Calculated properties

interstitial O near the interface of amorphous HfO2 on amorphous In3GaZn2O8 (4.3 Å into the amorphous In3GaZn2O8 from interface 2, bonded to 1 In + 2 O at charge +2, bonded to 3 In + 1 Zn at charge -2) was studied in HISS (remark: one site in one model; includes a wider rearrangement of the stack; not converged with the cell's size; its depth differs with its charge; the same calculation in HSE06 missed its lab check), where its effective correlation energy U_eff at charge state 0 equals 1.56 eV.